Compound  Space group  Method  Calculated energy gap [eV]
ZrCu2Si2  Cmcm, orthorhombic  DFT-r2SCAN  0.00